MgCd2Te3 (C2), +4.5% shear strain between [100] and [010]
functional: DFT-PBEsol
mean distance to the nearest neighbour: 2.818 Å
shortest distance from Te to its first shell of neighbours: 2.804 Å
longest distance from Te to its first shell of neighbours: 2.849 Å

Co₂Pt₂Cu (Imm2, no. 44)
functional: DFT-PBEsol
density of states within about 0.2 eV of the Fermi level: 1.047 states/eV per atom
spin polarisation near the Fermi level: -60.70 %
largest spin moment on one atom: 1.763 μB

PdNiPtSi2 (Pmc21), +2.4% biaxial strain in the (100) plane
functional: HSE12s+SOC
calculated band gap: 0.00 eV

Bi₂InS₄I (C2/m, no. 12)
functional: WC
mean electron mass: 0.35 m_e